First-principles data

compound  space group  method  computed VBM–CBM gap [eV]  measured
stannite copper cadmium germanium selenide  I-42m  HSE  0.9  band gap = 1.2 eV (α, stannite type)
Pt1 Ru1 Sb2 Zr2  Pmc21  r²SCAN  0.0  -
Cs2 Nb1 Te4 Tl1  Fddd  HSE  2.2  -
LiAg2F4  C2/c  r²SCAN  0.0  -